Within transition-state theory on rev-vdW-DF2//r2SCAN+rVV10, the reaction Ru(EtCp)2 → C14H17Ru* + H* (by C-H scission, on the surface's metal atoms; Ru(EtCp)2 = bis(ethylcyclopentadienyl)ruthenium) at a full inhibitor layer of acetic acid (bound by AcOH → C2H3O2* + ½ H2; 5.6 per nm²) on bare TiN(100) (1.78 nm² cell, gas at 10 Pa) (remark: not checked against measurements; from a constrained structure, not a true saddle; with estimated vibrations) is found to have a Arrhenius activation energy of the reaction from the adsorbed state (250 °C) of 3.09 eV, a log10 of the rate constant of the reaction from the adsorbed state in s⁻¹ (250 °C) of -16.3 and a log10 of the reaction probability per collision (250 °C) of -31.1.

Within r2SCAN+rVV10, an inhibitor layer of acetone (bound by acetone → C3H5O* + ½ H2) on Mo(110) (clean surface) (1.54 nm² slab cell, inhibitor loading 0.7 molecules/nm²) is found to have a fraction of the surface covered by the molecules' van der Waals spheres of 0.16, a diameter of the widest opening of 9.6 Å and a mean height of the molecules' top atoms above the surface of 4.1 Å.

An In atom (bonded to 6 O; 3.68 Å from the defect) at interstitial H (charge +1; as a hydroxyl; nearest metals Ga at 2.4 Å, In at 2.7 Å, In at 2.8 Å, Ga at 3.1 Å and Ga at 3.3 Å) in amorphous indium gallium oxide with an atomic In:Ga ratio of 1:1 was studied in r2SCAN (remark: such values missed their lab check, which had only other elements; a learned potential made the glass), where its quadrupole coupling C_Q of ¹¹⁵In equals 255 MHz and its field-gradient asymmetry η equals 0.82.

Within r2SCAN+rVV10, a single Mo adatom on clean GaAs(110) (remark: this method missed its lab check on metal adatoms; it lies within the top layers, so is no ordinary adatom; functionals disagree on its spin) is found to have an adsorption energy from the free atom (negative if bound) of -2.887 eV.

an isolated neutral P–La atom pair (lowest electronic state found, head-on collision, vs. center-of-mass energy) was studied in scalar-relativistic CCSD(T) (remark: not checked against measurements; less sure, as one determinant describes the pair poorly), where its distance of closest approach (at 3 eV) equals 1.789 Å and its distance of closest approach (at 10 eV) equals 1.629 Å.

Within r2SCAN on HSE06 geometries, a substitutional Hg impurity at the Ga site (Hg<sub>Ga</sub>) in Ga1 In1 O4 Zn1 (P2/m) (Ga and Zn ordered in rows, charge 0, spin 1/2, about Cs symmetry, nucleus: Hg with 5 O at 2.09 to 2.21 Å, part of the defect, 2.18 Å from the atom with the most spin) is found to have a net spin on the atom (in its Voronoi cell) of 0.180 electrons.

An Al atom (in C2H6AlCl; bonded to 2 C and Cl, and to 2 Si and 2 Ti of the surface) of reacted AlMe2Cl (inserted into a surface bond) on pristine (001) facet of C54-type TiSi<sub>2</sub> (at a coverage of 0.64/nm²) was studied in PBEsol ΔSCF on r2SCAN+rVV10 geometries (remark: not checked against measurements; the thin slab distorts; the surface is metastable, as it has a lower form; other products may be lower), where its core-level Al 2p3/2 binding-energy shift (relative to Al bonded to 2 C and Cl in gaseous AlMe2Cl, after adding the adsorbate-free surface's work function) equals -2.91 eV.

inward hopping of N at the Ta (110) facet (nitrogen coverage 1.6 nm⁻², from the most favorable site on the surface to the most favorable one at most 2.15 Å beneath it) was studied in BEEF-vdW + harmonic transition-state theory on rescaled rev-vdW-DF2 geometries and vibrations, where its log10 of the rate constant in s⁻¹ (200 °C) equals -2.4, its log10 of the rate constant in s⁻¹ (300 °C) equals 0.2 and its log10 of the rate constant in s⁻¹ (400 °C) equals 2.1.

gaseous GeCl3(NHtBu) (name: (tert-butylamino)trichlorogermane) was studied in ωB97X-D3(BJ), where its largest Cl-Ge-N angle equals 116 degrees.

the gas-phase dissociative ionization e⁻ + MoCl3(NH2) → MoCl3 + NH2⁺ + 2 e⁻ was studied in ωB97M-V//ωB97X-D3(BJ) (remark: not checked against measurements), where its thermochemical threshold energy at 0 K equals 14.12 eV.

Within PBE0-D3(BJ)//ωB97X-D3(BJ), the dissociative (e,2e) ionization of gas-phase NbCl<sub>4</sub>(NCO) to NCO⁺ and neutral NbCl<sub>4</sub> (remark: not checked against measurements) is found to have a thermochemical threshold energy at 0 K of 14.90 eV.

Within HSE06 on r2SCAN+rVV10 geometries, Al<sub>0.75</sub>Sc<sub>0.25</sub>N:Ga (16.7 cat%), layered hexagonal structure with the layers fixed flat (on a wurtzite-phase (0001) template at -3% epitaxial strain, single quasirandom Al<sub>28</sub>Sc<sub>12</sub>Ga<sub>8</sub>N<sub>48</sub> supercell) (remark: this method missed its lab check) is found to have a theoretical band gap (counting any defect levels) of 3.50 eV.